Calculated properties

| Formula | Space group | Functional | Calculated absorption threshold measured from the band-gap energy [eV] | Direct-transition absorption onset at α = 10 × 10⁴ cm⁻¹ [eV] | α_direct at λ = 589 nm [per μm] | Theoretical maximum power conversion efficiency of a 0.5 μm thick solar cell from direct absorption [%] |
|---|---|---|---|---|---|---|
| Ga₂Pt₂TiHfLi₂ | P4̄m2, #115 | r2SCAN shifted to the HSE06 gap | 0.40 | 2.24 | 0.77 | 16.4 |